Computed values

At the rVV10 level, Sb₂SSeTe [P2₁/m, no. 11] (biaxially strained by +2% in the (010) plane) (remark: without LO-TO splitting) shows a highest zone-center phonon of 243 cm-1.